According to RPBE//rev-vdW-DF2, SiH(CH3)3 on Si-precovered Ru(0001) (11.8 Si/nm²) (1.02 nm² surface supercell) (remark: the same calculation in rev-vdW-DF2 missed its lab check on clean surfaces; the surface itself rearranges; the layer rearranges into a lower form than its reference) has an adsorption energy, with more negative values meaning stronger binding of 0.22 eV. At the HSE06-D3//r²SCAN+rVV10 level, BMe3 adsorbed on fluorinated monoclinic HfO2(-111), with 18.3 F per nm² (molecular adsorption, coverage 0.76 nm⁻²) (remark: not checked against measurements; the surface is metastable, as it has a lower form) shows an Ead (negative values indicate attraction to the surface) of -0.47 eV. According to rev-vdW-DF2//r²SCAN+rVV10, SiH4 on non-crystalline SiO2 with 2.1 O–SiMe3 and 2.1 OH per nm² (molecular adsorption, coverage 0.69 nm⁻²) (remark: not checked against measurements; distant slab atoms move, so it may depend on the cell's size; one small patch, and a learned potential made the glass; the surface is metastable, as it has a lower form) has an Ead (negative values indicate attraction to the surface) of -0.27 eV. According to rev-vdW-DF2, MeSH adsorbed on bare Mo(110) (molecular adsorption, coverage 0.89 nm⁻²) (remark: the same calculation in r2SCAN+rVV10 missed its lab check; at best metastable, as a reacted form is lower in r2SCAN+rVV10) has an Ead (negative values indicate attraction to the surface) of -1.63 eV. According to rev-vdW-DF2, trisilylamine adsorbed on TiN(111), with a full layer of NH in the places of the next N (molecular adsorption, coverage 1.08 nm⁻²) (remark: not checked against measurements; an idealized termination) has an Ead (negative values indicate attraction to the surface) of -0.48 eV. At the rev-vdW-DF2//r²SCAN+rVV10 level, Si2H6/Si(100)-(2×1)-F (one F bonded to each dimer atom) (molecular adsorption, coverage 0.85 nm⁻²) (remark: not checked against measurements; at best metastable, as a reacted form is lower in r2SCAN+rVV10) shows an Ead (negative values indicate attraction to the surface) of -0.34 eV. According to rev-vdW-DF2, cyclo[C(CH2CH3)(SiI3)CHCHCHCH] adsorbed on Si-terminated NiSi2(111) (remark: this method missed its lab check) has an adsorption energy, with more negative values meaning stronger binding of -1.09 eV and a ΔEf [CH4(g)/SiH4(g)/HI(g)/H2(g) reference] of 3.92 eV. At the r²SCAN+rVV10 level, AlMe3 adsorbed on fluorinated α-Al2O3(0001), with 5.1 terminal F and 5.1 bridging F per nm² (coverage 0.73 per nm², intact) (remark: not checked against measurements; partly dissociated, with a bond stretched by over 18%; counts from the monomer, though the vapour can be largely dimers; at best metastable, as a reacted form is lower in r2SCAN+rVV10) shows an Ead (negative values indicate attraction to the surface) of -1.71 eV. At the rev-vdW-DF2 level, Ta(NMe2)5 adsorbed on bare CoSi2(111), ending in a Si-Co-Si trilayer (molecular adsorption, coverage 0.91 nm⁻²) (remark: not checked against measurements; at best metastable, as a reacted form is lower in r2SCAN+rVV10) shows an Ead (negative values indicate attraction to the surface) of -0.87 eV. At the RPBE-D3//r²SCAN+rVV10 level, GaN(0001) with three Cl for every four top Ga atoms and adsorbed HF (molecular adsorption, coverage 0.95 nm⁻²) (remark: not checked against measurements; distant slab atoms move, so it may depend on the cell's size; the slab has an unscreened polarization field) shows an Ead (negative values indicate attraction to the surface) of -0.15 eV. According to HSE06-D3//r²SCAN+rVV10, Si0.5Ge0.5(100)-(2×1) with H-capped dimers (one H per dimer atom) and adsorbed NH2 (molecular adsorption, coverage 0.82 nm⁻²) (remark: not checked against measurements; one random arrangement of the alloy; a bond of the surface opens) has an Ead (negative values indicate attraction to the surface) of -1.93 eV. According to r²SCAN+rVV10, Zr(NMe2)4 adsorbed on bare Ir(111) (molecular adsorption, coverage 0.98 nm⁻²) (remark: this method missed its lab check) has an Ead (negative values indicate attraction to the surface) of -4.20 eV. At the ωB97M-V//r²SCAN+rVV10 level, H2O adsorbed on bare β-Si3N4(0001) (coverage 0.67 per nm², intact) (remark: not checked against measurements; the search probably missed a loosely bound state; the surface is metastable, as it has a lower form; at best metastable, as a reacted form is lower in r2SCAN+rVV10) shows an Ead (negative values indicate attraction to the surface) of 1.09 eV. According to r²SCAN+rVV10//rev-vdW-DF2, Al(C2H5)2(EtCp) adsorbed on Al-terminated RuAl(100) (remark: the same calculation in rev-vdW-DF2 missed its lab check) has an adsorption energy, with more negative values meaning stronger binding of -1.73 eV and a formation energy with Al(s), CH4(g) and H2(g) as reference states of 9.21 eV.